| compound | symmetry | case | functional | remark | result |
|---|---|---|---|---|---|
| AlN(0001) surface with 75% of the surface Al sites terminated by OH and 25% by H2O | - | band of the torsion of OH2 bonded to Al (mixed with the Al-O stretch of OH bonded to Al; one mode per cell), supercell cross-section 1.0 nm² | r2SCAN+rVV10 | not checked against measurements; the slab has an unscreened polarization field; noisy force constants | out-of-plane IR intensity per cell 4.5 km/mol |
| GaAlSb2 | P-4m2 | Ir on Ga's site, an ordered alloy | DD-RSH-CAM | a lower state may be missing | highest stable charge state 1 e |
| second intermediate in the aqueous cleavage of the Si-C bond of SiF3-C6H5 (a cluster model of a low-k film, as made or after a plasma) by HF2⁻ | - | 3 further explicit waters, etchant at 1 mol/L, associative path; at this point: adduct | B3LYP-D4/C-PCM | - | r(Si–C_leaving) 1.933 Å |
| V-substituted 4H-SiC (P63mc, 6.25% of Si atoms replaced, dopant density 3.0×10²¹ cm⁻³) | - | periodic array of neutral dopants, site beside 4 C (quasi-cubic), at the undoped r2SCAN lattice, no spin-orbit coupling | HSE06 on r2SCAN geometries | not checked against measurements | V d-band center (minority spin, in the conduction band) relative to the valence band maximum 4.35 eV; bottom of the minority-spin vanadium d level in the conduction band above the valence band edge 3.21 eV; upper band edge of the V d level (minority spin) in the CB above the VB edge 6.04 eV; occupancy of the minority-spin V d level in the conduction band 0.0 %; share on V of the minority-spin V d level in the conduction band 58 % |
| Ga2SSe bilayer of GaSe-type layers in AbbA CbbC stacking, the lower layer S-Ga-Ga-Se and the upper Se-Ga-Ga-S from the bottom | - | stacking order: bottom → top, anions: uppercase | r2SCAN+rVV10 | not checked against measurements | VBM relative to the vacuum level above (at 0.17 of the way from Γ to K) -6.066 eV; layer-resolved VBM weight (layer 1, numbered bottom to top) 50 %; layer-resolved VBM weight (layer 2, numbered bottom to top) 50 %; conduction band minimum at M relative to the top vacuum level -3.874 eV; contribution of layer 1 from the bottom to the conduction band minimum 50 %; contribution of layer 2 from the bottom to the conduction band minimum 50 % |
| β-Ga2O3 | C2/m | As on Ga's site, charge +1, spin 1/2, on the Ga site with 4 O at a mean 1.84 Å, about Cs symmetry, nucleus: Ga with 4 O at 1.83 to 1.86 Å, 5.89 Å from the atom with the most spin | DD-PBE0 on HSE06 geometries | this charge is never the stable one; the isotropic part lacks core polarization | isotropic hf interaction constant a of ⁶⁹Ga 21.7 MHz; ⁶⁹Ga anisotropic hyperfine parameter b (A∥ = a + 2b) 1.25 MHz |
| gaseous AlH(NiPr2) | - | name: (diisopropylamido)hydridoaluminium | G0W0@ωB97X-D3(BJ)//ωB97X-D3(BJ) | not checked against measurements | ionization energy of occupied level 13, counted from the highest, degenerate levels grouped 14.2 eV; ionization energy of occupied level 14, counted from the highest, degenerate levels grouped 14.7 eV; ionization energy of occupied level 15, counted from the highest, degenerate levels grouped 14.9 eV; ionization energy of occupied level 16, counted from the highest, degenerate levels grouped 15.6 eV; ionization energy of occupied level 17, counted from the highest, degenerate levels grouped 16.5 eV; ionization energy of occupied level 18, counted from the highest, degenerate levels grouped 18.2 eV |
| A-lanthanum oxide | - | nearest-neighbor Si_La–F_O pair, charge +1, spin 1/2, on the O site with 6 La at a mean 2.73 Å, about C1 symmetry, nucleus: La with 7 O at 2.33 to 2.77 Å, 6.69 Å from the atom with the most spin | PBEsol on HSE06 geometries | this charge is never the stable one; the cell is far too small for this state | net unpaired spin inside the atomic Voronoi polyhedron 0.008 electrons |
| the reaction Ir(hfac)(CO)2(g) + 9/2 H2(g) + 3/2 O2(g) → Ir(s) + CF3CHO(g) + CO2(g) + 3 CO(g) + CH4(g) + H2O(g) + 3 HF(g) | - | hfac: hexafluoroacetylacetonate | RPBE//rev-vdW-DF2 | this method missed its lab check, putting depositions too far uphill | ΔE_elec of reaction -7.17 eV; ΔrG at 200 °C, pi = 1 bar for every gas -9.48 eV; ΔrG at 300 °C, pi = 1 bar for every gas -10.05 eV; ΔrG at 400 °C, pi = 1 bar for every gas -10.60 eV |
| SiH2I2 adsorbed on the Ni/Si-terminated (111) surface of NiSi precovered with 1.3 iPr-amd per nm² | - | 1.54 nm² cell, iPr-amd: N,N'-diisopropylacetamidinate | optB88-vdW//rev-vdW-DF2 | the same calculation in rev-vdW-DF2 missed its lab check on clean surfaces; an adsorbed state may be short-lived | surface binding energy of the adsorbate, Eb (negative if bound) -0.81 eV |
| Co diffusion along the Σ5 (310)[001] symmetric tilt grain boundary in fcc Rh | - | - | GGA-PBEsol | the same calculation in r2SCAN missed its lab check; may depend on the cell's width | barrier to cobalt migration by an interstitial or interstitialcy mechanism along [001] 1.60 eV; barrier to cobalt migration by an interstitial or interstitialcy mechanism along [1-30] 1.16 eV |
| α-cristobalite SiO2(101) with an F coverage of 4.9 nm⁻² | - | ligand transfer F* + TiBr4 → Br* + TiFBr3, which hands Br to a top Si atom (originally bonded to 3 O and 1 F), 1.63 nm^2 surface supercell | r2SCAN+rVV10 | - | r(Br-Si) at the TS, bond formed 2.32 Å; r(Ti-F) at the TS, bond formed 1.90 Å; Ti-Br separation at the saddle point (bond broken in the reaction) 2.73 Å; F-Si separation at the saddle point (bond broken in the reaction) 2.02 Å; lower bound on the imaginary frequency of the transition state 52 1/cm |
| the reaction Mo(cyclo[CCHCHCHCHCH])(C6H6)* → Mo(C6H6)* + cyclo[CCHCHCHCHCH]* on Mo/Si-terminated tetragonal MoSi2(110) | - | - | harmonic transition-state theory on rev-vdW-DF2 | this method missed its lab check on barriers | log10(k1/s⁻¹), forward step, T = 200 °C 4.7; log10(k1/s⁻¹), forward step, T = 300 °C 6.1; log10(k1/s⁻¹), forward step, T = 400 °C 7.2; log10 kb (s⁻¹ per site, unit coverages) at 300 °C 5.9 |
| TaAs (tantalum arsenide) | I41md | freestanding 2.93 nm thick membrane with (001) surface orientation, made, asymmetrically terminated, 20 atomic layers with Ta topmost, temperature 300 K, transport axis: in-plane <100> with the smaller conductance, atomic-sphere-projected | r²SCAN | magnetic here, unlike the bulk, perhaps spuriously | fraction of the ballistic conductance carried by layer 1 from the top (Ta) 20.2 %; fraction of the ballistic conductance carried by layer 2 from the top (As) 2.1 %; fraction of the ballistic conductance carried by layer 3 from the top (Ta) 12.5 %; fraction of the ballistic conductance carried by layer 4 from the top (As) 1.4 %; fraction of the ballistic conductance carried by layer 5 from the top (Ta) 9.2 %; fraction of the ballistic conductance carried by layer 6 from the top (As) 1.1 % |
| hydroxylated m-HfO2(-111) (2.3 terminal OH nm⁻², 2.3 bridging OH nm⁻²) | - | reaction O-BCl2* + H2O → O-BCl(OH)* + HCl (co-reactant's ligand exchange; following O-H* + BCl3 → O-BCl2* + HCl; the grafted B is bonded to two O of the surface), slab area 1.31 nm² per cell | HSE06-D3(BJ)//r2SCAN+rVV10 | not checked against measurements; other bonds change too; the reference surface relaxed to a lower form | ΔE from infinitely separated reactants to infinitely separated products 0.28 eV; reaction energy ΔE from non-interacting reactants to adsorbed products, desorption not included -0.27 eV; desorption energy of the gaseous byproduct 0.55 eV |
| regular Si-Si bond with added H and F near the interface of Si4O5N2 on Si(001) | - | 1.0 Å from interface 1 on the Si side | HISS | one site in one model; a metastable level in HSE06; its rebonding leaves an atom further out short of a bond; the defect moves or rebonds away from this site; the same calculation in HSE06 missed its lab check | energy of the +2/+1 charge transition level above the valence-band maximum of silicon 0.82 eV |
| alpha-alumina | - | Fe_i center, q = +1, 3 unpaired e⁻, directional avg., excl. free-carrier scattering | HSE06 (partly with r2SCAN force constants) + T-matrix and Boltzmann transport | the same calculation in r2SCAN missed its lab check on dopants that give free carriers; the defect's scattering is probably a little low; leaves out scattering by the defect's spin or reorientation | κ_lat(300 K) at a defect concentration of 1×10¹⁷ cm⁻³ 37.3 W/mK; lattice thermal conductivity (LTC) with 1 × 10^18 defects/cm^3 at T = 300 K 37.1 W/mK; lattice thermal conductivity (LTC) with 1 × 10^19 defects/cm^3 at T = 300 K 35.5 W/mK; κph (T = 300 K, N_def = 1 × 10²⁰ cm⁻³) 26.9 W/mK; phonon heat conductivity for 1 × 10²¹ defects per cubic centimeter at 300 K 12.9 W/mK |
| gas-phase ligand exchange between WH3(O)F and SiH4 to form WH4(O) and SiH3F | - | - | transition-state theory with Eckart tunneling on r2SCAN-D4//ωB97X-D3(BJ) (ωB97X-V for some structures) | not checked against measurements | common logarithm of the high-pressure limiting rate coefficient in cm³ molecule⁻¹ s⁻¹ at 100 °C -21.0; common logarithm of the high-pressure limiting rate coefficient in cm³ molecule⁻¹ s⁻¹ at 200 °C -19.4; common logarithm of the high-pressure limiting rate coefficient in cm³ molecule⁻¹ s⁻¹ at 300 °C -18.3; common logarithm of the high-pressure limiting rate coefficient in cm³ molecule⁻¹ s⁻¹ at 400 °C -17.5 |
| In_Si near the a-SiO2/a-InGaZnO4 interface | - | d = 1.4 Å from interface 1 into a-SiO2, local coordination 4 × O | HSE | one site in one model; this method missed its lab check | A_iso(17O) of the atom with the highest spin population, q = 0 -87.8 MHz |
| O-site Cl dopant in a-InGaZnO4 | - | at EF = E_CBM, against ½Cl2 and ½O2 | HSE | a learned potential made the glass; not checked against measurements | formation energy spread (1σ) over sites at charge +1 0.67 eV |
| SiO2 on the polar faces of 4H-SiC (model 3) | - | C atom (bonded to 1 H at 1.10 Å and 3 Si at 1.92 to 1.97 Å; bonded to the added H; 3.8 Å into the 4H-SiC from the interface at the Si face (0001) of 4H-SiC) at interstitial H (charge +1; 4.5 Å into the 4H-SiC from the interface at the Si face (0001) of 4H-SiC) in a stack | HSE | one small model of the interface | ground-state IAO charge of C -1.00 e |
| SiH3N(CH3)2 adsorbed on Si-terminated CoSi2(111) precovered with 3.4 acac per nm² | - | 1.49 nm² cell, acac: acetylacetonate | RPBE//rev-vdW-DF2 | the layer has a lower arrangement that the search missed; a rough estimate, and no saddle; the path's top lies elsewhere | E_pen through the adlayer (relative to the gas phase) 2.52 eV |
| gaseous CF3OCF=CF2 | - | name: perfluoro(methyl vinyl ether) | ωB97M-V//ωB97X-D3(BJ) | - | contribution of fluorine 2p atomic orbitals to the molecular orbital holding the excess electron in the relaxed anion 11 %; contribution of oxygen 2p atomic orbitals to the molecular orbital holding the excess electron in the relaxed anion 4 % |
| clean Ru(0001) | - | band of the W-Cl stretch of Cl bonded to Ru and W (one mode per cell) at the reacting site after the step WCl4* → WCl3* + Cl* (earlier: WCl5 dissociates at its bond to Cl), supercell cross-section 1.0 nm² | r2SCAN+rVV10 | such values missed their lab check in r2SCAN+rVV10; the product may have lower forms | harmonic wavenumber 321 1/cm |